| Compound | Space group | Method | Remark | ΔE_f [eV per atom] | experiment |
|---|---|---|---|---|---|
| trigonal GeBi₃SbTe₇ | P3m1 | optB88-vdW | doubtful: it includes the strain energy of another functional's geometry | -0.18 | - |
| LaYLuScO6 | R3 | PBE | - | -3.43 | - |
| Nb₂SC MAX phase | - | LDA | doubtful: it includes the strain energy of another functional's geometry | -1.05 | - |
| rock-salt ZrC | Fm-3m | PBEsol | - | -0.94 | formation enthalpy -45 kcal/mol (298 K) |
| tetragonal sodium mercury phosphide (NaHgP) | P4/nmm | PBE | - | -0.24 | - |
| trigonal lead cadmium telluride (Pb₂CdTe₃) | P3̄m1 | PBEsol | - | -0.32 | - |
| rhombohedral In₂B₃N₃As₂ | R3m | r²SCAN | doubtful: it includes the strain energy of another functional's geometry | 0.13 | - |
| rhombohedral ordered MgTi₀.₅Hf₀.₅O₃ | R3 | PBEsol | - | -3.15 | - |